Computed values

MgCp2 adsorbed on GaN(0001), with OH on three in four of the top Ga atoms and H2O on the rest, coverage 0.95 per nm², intact
functional: r2SCAN+rVV10
remark: partly dissociated, with a bond stretched by over 18%; the gap nearly closes, so it's sensitive to the cell and method; the slab has an unscreened polarization field; the surface is metastable, as it has a lower form; a bond of the surface opens
min. d(Mg–O), adsorbate Mg to surface O: 2.04 Å
largest change in Mg–C bond distance upon adsorption: 1.525 Å
largest change in C-C bond length on adsorption: 0.024 Å